DFT results

[r²SCAN] Si2Se [P2/c, monoclinic]: net magnetization = 0.00 μB per atom
[BEEF-vdW, on RPBE's structures] HoPd2Al3 [P6/mmm], (10-10) surface: E_ads(H) from BEEF-vdW = -0.53 eV, BEEF-vdW-computed energy of adsorption for CO = -1.52 eV, ΔΔE_ads(H − CO) from DFT with BEEF-vdW = 0.99 eV